{"formula": "H-covered InP(001)-2×2", "case": "neutral S atom on P's site, one H on each dimer, 1.39 nm² cell", "xc": "r2SCAN+rVV10", "remark": "this method missed its lab check", "segregation energy from the ninth atomic layer to the third atomic layer (negative if favourable) [eV]": -0.36, "segregation energy from the ninth atomic layer to the fifth atomic layer (negative if favourable) [eV]": -0.14, "segregation energy from the ninth atomic layer to the seventh atomic layer (negative if favourable) [eV]": -0.07}